Relaxed structures from a DFT study of Si3H8 adsorbed on Si-terminated CoSi2(111) precovered with 1.3 iPr-amd per nm²

They can include metastable forms and reference structures, such as a clean host or a free molecule. Learned potentials proposed many of the starting structures, and made any amorphous part.

A slab (C16Co48H42N4Si99), relaxed in rev-vdW-DF2 with the first 72 atoms held:
209
Lattice="13.1029 0 0 -6.5515 11.3475 0 0 0 32.5" pbc="T T F"
Si 4.368 0 6
Si 10.919 0 6
Si 1.092 1.891 6
Si 7.643 1.891 6
Si -2.184 3.783 6
Si 4.368 3.783 6
Si 1.092 5.674 6
Si 7.643 5.674 6
Si -2.184 7.565 6
Si 4.368 7.565 6
Si -5.46 9.456 6
Si 1.092 9.456 6
Co 2.184 0 6.772
Co 8.735 0 6.772
Co -1.092 1.891 6.772
Co 5.46 1.891 6.772
Co 2.184 3.783 6.772
Co 8.735 3.783 6.772
Co -1.092 5.674 6.772
Co 5.459 5.674 6.772
Co -4.368 7.565 6.772
Co 2.184 7.565 6.772
Co -1.092 9.456 6.772
Co 5.459 9.456 6.772
Si 0 0 7.544
Si 6.551 0 7.544
Si 3.276 1.891 7.544
Si 9.827 1.891 7.544
Si 0 3.783 7.544
Si 6.551 3.783 7.544
Si -3.276 5.674 7.544
Si 3.276 5.674 7.544
Si 0 7.565 7.544
Si 6.551 7.565 7.544
Si -3.276 9.456 7.544
Si 3.276 9.456 7.544
Si 2.184 0 9.088
Si 8.735 0 9.088
Si -1.092 1.891 9.088
Si 5.46 1.891 9.088
Si 2.184 3.783 9.088
Si 8.735 3.783 9.088
Si -1.092 5.674 9.088
Si 5.459 5.674 9.088
Si -4.368 7.565 9.088
Si 2.184 7.565 9.088
Si -1.092 9.456 9.088
Si 5.459 9.456 9.088
Co 0 0 9.861
Co 6.551 0 9.861
Co 3.276 1.891 9.861
Co 9.827 1.891 9.861
Co 0 3.783 9.861
Co 6.551 3.783 9.861
Co -3.276 5.674 9.861
Co 3.276 5.674 9.861
Co 0 7.565 9.861
Co 6.551 7.565 9.861
Co -3.276 9.456 9.861
Co 3.276 9.456 9.861
Si 4.368 0 10.633
Si 10.919 0 10.633
Si 1.092 1.891 10.633
Si 7.643 1.891 10.633
Si -2.184 3.783 10.633
Si 4.368 3.783 10.633
Si 1.092 5.674 10.633
Si 7.643 5.674 10.633
Si -2.184 7.565 10.633
Si 4.368 7.565 10.633
Si -5.46 9.456 10.633
Si 1.092 9.456 10.633
Si 6.544 0.003 12.182
Si 3.282 1.893 12.185
Si 9.816 1.874 12.189
Si 0.006 3.792 12.178
Si 6.551 3.772 12.178
Si -3.271 5.685 12.179
Si 3.297 5.673 12.19
Si 0.002 7.569 12.18
Si 6.549 7.572 12.185
Si -3.287 9.473 12.19
Si 3.281 9.451 12.182
Si 6.542 11.342 12.178
Co 1.091 1.89 12.917
Co -2.182 3.786 12.918
Co 1.105 5.685 12.929
Co 7.643 5.673 12.917
Co -2.18 7.582 12.932
Co 1.094 9.461 12.924
Co 4.366 0.014 12.957
Co 7.622 1.879 12.971
Co 4.38 3.768 12.956
Co 4.38 7.572 12.957
Co 7.625 9.46 12.956
Co 4.367 11.325 12.97
Si 2.17 0.005 13.716
Si 12.005 1.888 13.664
Si 2.187 3.789 13.693
Si 8.734 3.776 13.664
Si -1.085 5.685 13.701
Si 5.47 5.665 13.713
Si -4.364 7.571 13.694
Si 2.196 7.575 13.717
Si -1.09 9.473 13.72
Si 2.18 11.342 13.726
Si 5.451 1.887 13.794
Si 5.46 9.449 13.793
Si 1.074 1.918 15.211
Si -2.166 3.814 15.221
Si 1.1 5.716 15.237
Si 7.674 5.675 15.211
Si -2.151 7.596 15.242
Si 1.082 9.442 15.207
Si 4.352 -0.001 15.264
Si 7.611 1.886 15.288
Si 4.373 3.769 15.272
Si 4.377 7.554 15.265
Si 7.629 9.455 15.271
Si 4.38 11.32 15.286
Co -1.086 1.913 15.938
Co 8.747 3.799 15.938
Co 2.147 0.008 16.024
Co 2.171 3.82 15.991
Co 5.484 5.647 16.019
Co -1.075 5.704 16.009
Co -4.329 7.574 15.994
Co 2.212 7.596 16.034
Co -1.077 9.498 16.039
Co 2.184 11.346 16.045
Co 5.411 1.878 16.183
Co 5.475 9.415 16.182
Si 3.154 1.924 16.604
Si 9.836 1.913 16.602
Si 6.638 7.478 16.609
Si -0.007 0.017 16.72
Si -0.006 3.804 16.653
Si 6.566 3.781 16.711
Si -3.258 5.676 16.651
Si 3.285 5.676 16.682
Si 0.021 7.596 16.693
Si -3.28 9.464 16.687
Si 3.207 9.489 16.754
Si 0.067 11.31 16.764
N 5.922 1.163 18.09
N 4.578 9.51 18.073
H 4.115 0.167 18.211
H 4.675 7.449 18.245
N 12.424 0.084 18.488
N 6.912 3.259 18.493
H 0.735 1.543 18.716
H 7.397 5.231 18.703
C 4.844 10.688 18.817
C 6.761 2.008 18.854
C 4.827 0.554 18.959
C 4.631 8.278 18.971
H 11.528 2.63 19.06
H 9.526 3.799 19.106
H 3.863 2.507 19.164
H -2.078 7.473 19.165
H 6.8 8.494 19.176
H 2.468 8.203 19.292
H -0.658 10.018 19.281
C -0.043 1.11 19.371
C 7.431 4.351 19.372
C 4.117 1.628 19.778
H 0.294 7.233 19.775
C 3.4 8.007 19.843
C 5.915 8.271 19.794
H 2.984 10.482 19.841
C -1.336 10.696 19.823
H 7.592 0.353 19.902
H 10.226 0.767 19.865
C -0.906 2.277 19.856
C 8.875 4.242 19.872
C 3.913 11.049 19.934
H -2.26 10.127 20.026
C 7.444 1.426 20.055
H -0.232 3.109 20.109
H 5.427 4.777 20.112
H 9.24 5.263 20.058
H -1.246 5.376 20.114
Si -1.11 6.862 20.124
H 3.397 6.933 20.093
H 3.181 1.21 20.172
H 8.417 1.899 20.205
H 6.053 7.275 20.236
H -5.2 10.975 20.151
C 0.659 0.395 20.526
C 6.436 4.588 20.509
H 4.716 1.963 20.638
H 5.877 8.996 20.622
H 11.614 2.038 20.758
H 8.97 3.687 20.817
H 3.402 8.565 20.79
H -0.897 10.969 20.793
H 4.348 10.859 20.93
H 6.857 1.562 20.978
H 1.226 1.129 21.116
H 6.758 5.461 21.096
H 6.391 3.732 21.197
H 6.492 11.26 21.206
H -4.354 8.942 21.296
H 8.41 6.769 22.292
Si -1.628 7.65 22.285
Si -3.934 8.052 22.422
H -0.916 8.937 22.578
H -1.232 6.675 23.352
H -4.347 8.699 23.706

A slab (C16Co48H42N4Si99), relaxed in rev-vdW-DF2 with the first 72 atoms held:
209
Lattice="13.1029 0 0 -6.5515 11.3475 0 0 0 32.5" pbc="T T F"
Si 4.368 0 6
Si 10.919 0 6
Si 1.092 1.891 6
Si 7.643 1.891 6
Si -2.184 3.783 6
Si 4.368 3.783 6
Si 1.092 5.674 6
Si 7.643 5.674 6
Si -2.184 7.565 6
Si 4.368 7.565 6
Si -5.46 9.456 6
Si 1.092 9.456 6
Co 2.184 0 6.772
Co 8.735 0 6.772
Co -1.092 1.891 6.772
Co 5.46 1.891 6.772
Co 2.184 3.783 6.772
Co 8.735 3.783 6.772
Co -1.092 5.674 6.772
Co 5.459 5.674 6.772
Co -4.368 7.565 6.772
Co 2.184 7.565 6.772
Co -1.092 9.456 6.772
Co 5.459 9.456 6.772
Si 0 0 7.544
Si 6.551 0 7.544
Si 3.276 1.891 7.544
Si 9.827 1.891 7.544
Si 0 3.783 7.544
Si 6.551 3.783 7.544
Si -3.276 5.674 7.544
Si 3.276 5.674 7.544
Si 0 7.565 7.544
Si 6.551 7.565 7.544
Si -3.276 9.456 7.544
Si 3.276 9.456 7.544
Si 2.184 0 9.088
Si 8.735 0 9.088
Si -1.092 1.891 9.088
Si 5.46 1.891 9.088
Si 2.184 3.783 9.088
Si 8.735 3.783 9.088
Si -1.092 5.674 9.088
Si 5.459 5.674 9.088
Si -4.368 7.565 9.088
Si 2.184 7.565 9.088
Si -1.092 9.456 9.088
Si 5.459 9.456 9.088
Co 0 0 9.861
Co 6.551 0 9.861
Co 3.276 1.891 9.861
Co 9.827 1.891 9.861
Co 0 3.783 9.861
Co 6.551 3.783 9.861
Co -3.276 5.674 9.861
Co 3.276 5.674 9.861
Co 0 7.565 9.861
Co 6.551 7.565 9.861
Co -3.276 9.456 9.861
Co 3.276 9.456 9.861
Si 4.368 0 10.633
Si 10.919 0 10.633
Si 1.092 1.891 10.633
Si 7.643 1.891 10.633
Si -2.184 3.783 10.633
Si 4.368 3.783 10.633
Si 1.092 5.674 10.633
Si 7.643 5.674 10.633
Si -2.184 7.565 10.633
Si 4.368 7.565 10.633
Si -5.46 9.456 10.633
Si 1.092 9.456 10.633
Si -0.004 0.005 12.17
Si 3.243 1.886 12.185
Si 9.829 1.898 12.176
Si 0.013 3.809 12.185
Si 6.546 3.78 12.176
Si 9.838 5.649 12.185
Si 3.271 5.678 12.17
Si 0.001 7.571 12.176
Si 6.518 7.56 12.185
Si -3.281 9.453 12.176
Si 3.289 9.483 12.184
Si 0.011 11.323 12.185
Co 7.64 1.886 12.916
Co 4.356 3.779 12.924
Co 7.643 5.672 12.92
Co -2.187 7.56 12.917
Co 7.633 9.452 12.924
Co -2.184 11.345 12.92
Co 10.934 0.042 12.97
Co 1.049 1.898 12.976
Co -2.159 3.755 12.971
Co 1.107 5.715 12.972
Co 4.324 7.571 12.975
Co 1.116 9.428 12.971
Si 8.737 0.004 13.695
Si 5.451 1.884 13.689
Si 2.182 3.792 13.678
Si 8.733 3.776 13.694
Si -1.09 5.678 13.699
Si 5.451 5.668 13.674
Si 8.728 7.558 13.69
Si -1.094 9.45 13.695
Si 5.458 9.466 13.672
Si -4.376 11.342 13.674
Si -1.088 1.898 13.837
Si 2.187 7.571 13.838
Si 7.61 1.886 15.206
Si 4.375 3.756 15.239
Si 7.647 5.66 15.224
Si -2.217 7.559 15.208
Si 7.653 9.43 15.239
Si -2.18 11.334 15.224
Si 10.961 0.049 15.282
Si 1.056 1.861 15.304
Si 10.923 3.759 15.281
Si 1.134 5.724 15.286
Si 4.328 7.531 15.304
Si 1.095 9.431 15.281
Co 5.462 9.437 15.943
Co 5.456 1.871 15.999
Co 2.187 3.766 15.951
Co 8.736 3.774 15.995
Co 5.46 5.649 15.951
Co -1.096 5.663 15.993
Co 8.733 7.544 16.001
Co -1.092 9.447 15.996
Co -4.366 11.324 15.95
Co 2.18 11.337 15.989
Co 12.002 1.891 16.396
Co 2.175 7.566 16.401
Si 3.276 1.863 16.637
Si 9.706 1.873 16.625
Si 0.071 3.858 16.598
Si -0.121 7.547 16.632
Si 6.551 7.534 16.632
Si 3.346 9.532 16.592
Si 6.542 0.006 16.678
Si 6.56 3.766 16.658
Si 9.817 5.679 16.683
Si -3.267 9.44 16.661
Si 6.579 11.278 16.742
Si 3.303 5.605 16.755
H 10.947 3.708 18.221
H 1.132 9.401 18.221
N -1.096 1.971 18.44
H 4.374 3.919 18.372
N 2.193 7.663 18.446
H -5.489 9.564 18.353
N 3.33 5.658 18.567
N -6.503 11.319 18.552
C -1.799 3.124 19.082
C 1.492 8.82 19.085
C -0.509 1.034 19.177
C 4.009 4.513 19.23
C 2.782 6.728 19.185
H 5.39 9.015 19.22
C 7.234 10.15 19.211
H 2.208 3.31 19.325
H 0.025 4.308 19.314
H 3.29 10.048 19.291
H 9.505 1.907 19.355
H -0.319 7.621 19.363
H 5.868 5.615 19.453
H -3.993 11.201 19.521
H 9.343 3.601 19.849
C 10.029 2.739 19.852
C -0.906 4.096 19.864
C 0.222 8.441 19.862
C 6.225 9.228 19.903
H -0.453 9.312 19.881
C 2.383 9.798 19.864
C 3.053 3.576 19.977
C 5.266 4.888 20.021
H -1.445 5.053 19.959
C -4.627 10.473 20.049
H 1.821 10.736 20
H 6.719 8.27 20.133
H 3.592 2.648 20.228
H 5.88 3.983 20.158
H -4.037 9.55 20.174
H 8.643 6.678 20.377
C -0.379 1.14 20.675
C 2.921 6.846 20.682
H 5.822 9.635 20.842
H 0.58 1.622 20.921
H 10.207 2.457 20.9
H -0.646 3.752 20.874
H 2.658 3.996 20.915
H 3.866 7.36 20.919
H 0.409 8.144 20.903
H 2.684 9.434 20.855
H 5.05 5.299 21.016
H 12.716 0.154 21.145
H 11.923 1.732 21.115
H 2.105 7.415 21.127
H -4.859 10.858 21.051
H 2.949 5.864 21.157
Si 8.759 6.383 21.841
H 8.627 4.906 22.044
H -1.123 6.36 22.163
H -2.103 8.574 22.364
H 5.715 7.183 22.63
Si -2.289 7.128 22.692
Si 7.103 7.458 23.11
H 7.316 8.938 23.105
H -2.304 6.986 24.181
H 7.212 6.98 24.523

A slab (C16Co48H42N4Si99), relaxed in rev-vdW-DF2 with the first 72 atoms held:
209
Lattice="13.1029 0 0 -6.5515 11.3475 0 0 0 32.5" pbc="T T F"
Si 4.368 0 6
Si 10.919 0 6
Si 1.092 1.891 6
Si 7.643 1.891 6
Si -2.184 3.783 6
Si 4.368 3.783 6
Si 1.092 5.674 6
Si 7.643 5.674 6
Si -2.184 7.565 6
Si 4.368 7.565 6
Si -5.46 9.456 6
Si 1.092 9.456 6
Co 2.184 0 6.772
Co 8.735 0 6.772
Co -1.092 1.891 6.772
Co 5.46 1.891 6.772
Co 2.184 3.783 6.772
Co 8.735 3.783 6.772
Co -1.092 5.674 6.772
Co 5.459 5.674 6.772
Co -4.368 7.565 6.772
Co 2.184 7.565 6.772
Co -1.092 9.456 6.772
Co 5.459 9.456 6.772
Si 0 0 7.544
Si 6.551 0 7.544
Si 3.276 1.891 7.544
Si 9.827 1.891 7.544
Si 0 3.783 7.544
Si 6.551 3.783 7.544
Si -3.276 5.674 7.544
Si 3.276 5.674 7.544
Si 0 7.565 7.544
Si 6.551 7.565 7.544
Si -3.276 9.456 7.544
Si 3.276 9.456 7.544
Si 2.184 0 9.088
Si 8.735 0 9.088
Si -1.092 1.891 9.088
Si 5.46 1.891 9.088
Si 2.184 3.783 9.088
Si 8.735 3.783 9.088
Si -1.092 5.674 9.088
Si 5.459 5.674 9.088
Si -4.368 7.565 9.088
Si 2.184 7.565 9.088
Si -1.092 9.456 9.088
Si 5.459 9.456 9.088
Co 0 0 9.861
Co 6.551 0 9.861
Co 3.276 1.891 9.861
Co 9.827 1.891 9.861
Co 0 3.783 9.861
Co 6.551 3.783 9.861
Co -3.276 5.674 9.861
Co 3.276 5.674 9.861
Co 0 7.565 9.861
Co 6.551 7.565 9.861
Co -3.276 9.456 9.861
Co 3.276 9.456 9.861
Si 4.368 0 10.633
Si 10.919 0 10.633
Si 1.092 1.891 10.633
Si 7.643 1.891 10.633
Si -2.184 3.783 10.633
Si 4.368 3.783 10.633
Si 1.092 5.674 10.633
Si 7.643 5.674 10.633
Si -2.184 7.565 10.633
Si 4.368 7.565 10.633
Si -5.46 9.456 10.633
Si 1.092 9.456 10.633
Si 6.542 0.003 12.183
Si 3.281 1.893 12.185
Si 9.815 1.874 12.189
Si 0.005 3.793 12.178
Si 6.55 3.772 12.178
Si -3.272 5.685 12.178
Si 3.295 5.674 12.19
Si 0.001 7.569 12.18
Si 6.549 7.572 12.185
Si -3.289 9.473 12.19
Si 3.28 9.452 12.182
Si 6.541 11.342 12.178
Co 1.09 1.89 12.917
Co -2.184 3.787 12.918
Co 1.104 5.686 12.931
Co 7.642 5.673 12.917
Co -2.182 7.582 12.931
Co 1.093 9.461 12.924
Co 4.364 0.013 12.957
Co 7.622 1.88 12.971
Co 4.379 3.768 12.955
Co 4.379 7.573 12.957
Co 7.623 9.46 12.957
Co 4.366 11.324 12.97
Si 2.168 0.005 13.718
Si 12.004 1.889 13.66
Si 2.186 3.79 13.692
Si 8.733 3.776 13.667
Si -1.087 5.686 13.701
Si 5.469 5.666 13.712
Si -4.365 7.572 13.695
Si 2.195 7.576 13.718
Si -1.091 9.472 13.718
Si 2.179 11.343 13.726
Si 5.45 1.887 13.791
Si 5.459 9.45 13.795
Si 1.073 1.919 15.211
Si -2.172 3.817 15.221
Si 1.099 5.719 15.239
Si 7.672 5.675 15.21
Si -2.154 7.595 15.24
Si 1.081 9.441 15.207
Si 7.608 1.888 15.287
Si 4.371 3.77 15.27
Si 4.374 7.557 15.264
Si 7.627 9.456 15.273
Si -2.204 11.346 15.265
Si 4.378 11.32 15.286
Co -1.089 1.916 15.931
Co 8.743 3.799 15.944
Co 2.142 0.009 16.027
Co 8.733 -0.001 16.046
Co 2.169 3.821 15.991
Co 5.481 5.65 16.016
Co -1.078 5.705 16.01
Co -4.331 7.574 15.994
Co 2.212 7.6 16.037
Co -1.081 9.496 16.036
Co 5.408 1.878 16.178
Co 5.473 9.415 16.187
Si 3.152 1.924 16.607
Si 9.835 1.913 16.602
Si -0.009 3.805 16.648
Si 6.636 7.478 16.607
Si 13.086 0.022 16.719
Si 6.558 3.784 16.711
Si -3.26 5.677 16.655
Si 3.283 5.676 16.68
Si 0.019 7.596 16.694
Si -3.282 9.465 16.688
Si 3.207 9.494 16.761
Si 0.062 11.306 16.756
N 5.932 1.154 18.075
N 4.586 9.504 18.087
H 4.115 0.176 18.227
H 4.661 7.442 18.226
N 12.421 0.088 18.49
N 6.909 3.254 18.49
H 0.735 1.544 18.698
H 7.402 5.225 18.719
C 6.791 1.993 18.828
C 4.869 10.666 18.844
C 4.842 0.562 18.961
H 11.479 2.598 19.036
C 4.624 8.258 18.967
H 9.53 3.84 19.125
H 3.898 2.525 19.176
H -2.098 7.492 19.165
H 6.795 8.447 19.169
H 2.46 8.209 19.281
H -0.663 10.014 19.283
C -0.045 1.125 19.36
C 7.423 4.339 19.381
C 4.159 1.646 19.788
C -0.908 2.306 19.817
H 0.269 7.236 19.785
C 3.387 7.978 19.827
C 5.911 8.218 19.786
C -1.317 10.71 19.831
H 7.568 0.303 19.872
H 8.586 1.754 19.942
C 8.855 4.221 19.904
H 3.008 10.531 19.864
C 7.553 1.391 19.969
H -0.242 3.166 19.985
H 3.363 6.895 20.038
C 4 10.962 20.029
H 5.409 4.765 20.098
H -1.285 5.392 20.124
Si -1.139 6.876 20.13
H -2.244 10.16 20.067
H 10.45 0.693 20.166
H 3.231 1.238 20.21
H 9.197 5.234 20.166
H 6.041 7.21 20.2
H -5.204 11.006 20.168
C 0.657 0.434 20.529
C 6.411 4.567 20.506
H 4.787 1.978 20.63
H 5.889 8.921 20.633
H 11.663 2.114 20.762
H 8.938 3.604 20.811
H 3.392 8.502 20.794
H -0.85 10.993 20.785
H 7.128 1.653 20.953
H 4.408 10.539 20.962
H 1.229 1.181 21.099
H 6.729 5.428 21.111
H 6.352 3.7 21.18
H 6.492 11.318 21.222
H -4.378 8.971 21.292
H 8.376 6.799 22.287
Si -1.66 7.671 22.288
Si -3.964 8.08 22.419
H -0.945 8.956 22.58
H -1.268 6.696 23.357
H -4.379 8.727 23.702

A slab (C16Co48H42N4Si99), relaxed in rev-vdW-DF2 with the first 72 atoms held:
209
Lattice="13.1029 0 0 -6.5515 11.3475 0 0 0 32.5" pbc="T T F"
Si 4.368 0 6
Si 10.919 0 6
Si 1.092 1.891 6
Si 7.643 1.891 6
Si -2.184 3.783 6
Si 4.368 3.783 6
Si 1.092 5.674 6
Si 7.643 5.674 6
Si -2.184 7.565 6
Si 4.368 7.565 6
Si -5.46 9.456 6
Si 1.092 9.456 6
Co 2.184 0 6.772
Co 8.735 0 6.772
Co -1.092 1.891 6.772
Co 5.46 1.891 6.772
Co 2.184 3.783 6.772
Co 8.735 3.783 6.772
Co -1.092 5.674 6.772
Co 5.459 5.674 6.772
Co -4.368 7.565 6.772
Co 2.184 7.565 6.772
Co -1.092 9.456 6.772
Co 5.459 9.456 6.772
Si 0 0 7.544
Si 6.551 0 7.544
Si 3.276 1.891 7.544
Si 9.827 1.891 7.544
Si 0 3.783 7.544
Si 6.551 3.783 7.544
Si -3.276 5.674 7.544
Si 3.276 5.674 7.544
Si 0 7.565 7.544
Si 6.551 7.565 7.544
Si -3.276 9.456 7.544
Si 3.276 9.456 7.544
Si 2.184 0 9.088
Si 8.735 0 9.088
Si -1.092 1.891 9.088
Si 5.46 1.891 9.088
Si 2.184 3.783 9.088
Si 8.735 3.783 9.088
Si -1.092 5.674 9.088
Si 5.459 5.674 9.088
Si -4.368 7.565 9.088
Si 2.184 7.565 9.088
Si -1.092 9.456 9.088
Si 5.459 9.456 9.088
Co 0 0 9.861
Co 6.551 0 9.861
Co 3.276 1.891 9.861
Co 9.827 1.891 9.861
Co 0 3.783 9.861
Co 6.551 3.783 9.861
Co -3.276 5.674 9.861
Co 3.276 5.674 9.861
Co 0 7.565 9.861
Co 6.551 7.565 9.861
Co -3.276 9.456 9.861
Co 3.276 9.456 9.861
Si 4.368 0 10.633
Si 10.919 0 10.633
Si 1.092 1.891 10.633
Si 7.643 1.891 10.633
Si -2.184 3.783 10.633
Si 4.368 3.783 10.633
Si 1.092 5.674 10.633
Si 7.643 5.674 10.633
Si -2.184 7.565 10.633
Si 4.368 7.565 10.633
Si -5.46 9.456 10.633
Si 1.092 9.456 10.633
Si 13.097 0.003 12.17
Si 3.241 1.885 12.185
Si 9.828 1.896 12.176
Si 0.012 3.808 12.184
Si 6.545 3.778 12.176
Si 9.837 5.648 12.185
Si 3.271 5.678 12.17
Si 0.001 7.571 12.176
Si 6.518 7.559 12.185
Si -3.283 9.452 12.176
Si 3.289 9.483 12.185
Si 0.01 11.323 12.185
Co 7.639 1.885 12.917
Co 4.356 3.778 12.924
Co 7.643 5.67 12.919
Co -2.189 7.559 12.916
Co 7.631 9.452 12.925
Co -2.186 11.345 12.92
Co 10.933 0.041 12.972
Co 1.047 1.897 12.977
Co -2.16 3.753 12.972
Co 1.106 5.714 12.97
Co 4.324 7.571 12.975
Co 1.116 9.428 12.97
Si 8.737 0.003 13.699
Si 5.451 1.883 13.69
Si 2.181 3.791 13.674
Si 8.732 3.775 13.695
Si -1.091 5.677 13.696
Si 5.45 5.668 13.673
Si 8.726 7.557 13.689
Si -1.095 9.449 13.693
Si 5.456 9.465 13.678
Si -4.378 11.341 13.675
Si -1.09 1.896 13.839
Si 2.186 7.57 13.836
Si 7.609 1.884 15.208
Si 4.374 3.754 15.239
Si 7.645 5.659 15.224
Si -2.22 7.558 15.206
Si 7.649 9.429 15.24
Si -2.183 11.333 15.224
Si 10.96 0.049 15.287
Si 1.05 1.855 15.306
Si 10.92 3.756 15.283
Si 1.133 5.719 15.282
Si 4.329 7.533 15.303
Si 1.094 9.432 15.28
Co 2.184 3.761 15.945
Co 5.459 5.649 15.949
Co 5.455 1.869 16
Co 8.734 3.772 15.997
Co -1.097 5.661 15.989
Co 8.73 7.543 15.999
Co -1.093 9.446 15.994
Co 5.461 9.438 15.951
Co -4.369 11.321 15.951
Co 2.178 11.335 15.993
Co 11.999 1.89 16.405
Co 2.172 7.561 16.394
Si 3.274 1.86 16.636
Si 9.703 1.872 16.635
Si 0.069 3.856 16.595
Si -0.123 7.546 16.621
Si 6.549 7.535 16.637
Si 3.344 9.53 16.597
Si 6.54 0.004 16.681
Si 6.559 3.765 16.658
Si 3.301 5.601 16.743
Si 9.816 5.678 16.679
Si -3.268 9.438 16.657
Si 6.576 11.275 16.757
H 10.953 3.721 18.23
H 1.14 9.396 18.22
N -1.08 1.988 18.45
H 4.386 3.921 18.356
N 2.164 7.635 18.437
H -5.456 9.587 18.376
N 3.314 5.64 18.554
N -6.491 11.332 18.568
C -1.782 3.143 19.092
C 1.482 8.799 19.079
C -0.479 1.059 19.187
C 4.008 4.506 19.215
C 2.752 6.7 19.176
C -5.813 10.188 19.233
H 2.204 3.31 19.317
H 0.031 4.349 19.305
H -0.372 7.661 19.302
H 5.494 8.98 19.338
H 3.345 9.915 19.317
H 9.505 1.951 19.356
H -3.948 11.284 19.438
H 5.821 5.677 19.454
C 0.195 8.439 19.838
C 10.055 2.754 19.873
H 9.387 3.628 19.92
C -0.891 4.126 19.865
H -0.451 9.331 19.882
C 2.405 9.739 19.865
C 3.067 3.55 19.956
C 5.258 4.909 20.005
H -1.441 5.076 19.97
C 6.334 9.261 19.992
C -4.547 10.56 20.012
H 1.907 10.717 19.959
H 5.912 4.03 20.11
H -3.935 9.653 20.144
H 6.939 1.148 20.207
H 3.603 2.61 20.163
H 6.874 8.341 20.264
C -0.31 1.194 20.679
C 2.875 6.804 20.675
H 0.646 1.701 20.888
H 10.252 2.426 20.904
H -0.615 3.782 20.871
H 2.7 3.939 20.918
H 3.82 7.311 20.929
H 0.359 8.094 20.869
H 2.653 9.381 20.873
H 5.929 9.698 20.917
H 4.818 0.274 21.018
H 5.036 5.28 21.015
H -4.749 10.974 21.009
H 11.993 1.776 21.132
H 2.891 5.816 21.139
H 2.056 7.372 21.116
H 12.819 0.217 21.166
Si 6.084 0.96 21.418
H 5.744 2.303 21.977
H 10.243 0.065 22.288
H 0.638 9.636 22.833
Si 0.627 11.106 23.114
Si 9.388 0.472 23.443
H 9.45 1.961 23.566
H -0.132 11.309 24.389
H 3.414 11.222 24.685
